With r2SCAN+rVV10, we obtain for Sr2GeTe2S2 in P21/m an ω_max of 395 1/cm, a highest zone-center longitudinal optical phonon frequency of 395 1/cm, an average phonon frequency of 146 1/cm, a Debye characteristic temperature from the first moment of the phonon spectrum of 280 K, a max. phononic bandgap width of 84 1/cm and a zero-point vibrational energy (ZPVE) of 27.2 meV per atom.
Calculations on antifluorite Rh₂As with r2SCAN yield an ω_max of 268 1/cm, an average phonon frequency of 183 1/cm, a Debye characteristic temperature from the first moment of the phonon spectrum of 351 K, a max. phononic bandgap width of 18 1/cm, a zero-point vibrational energy (ZPVE) of 34.0 meV per atom and a c_v at 298 K of 0.248 J g⁻¹ K⁻¹.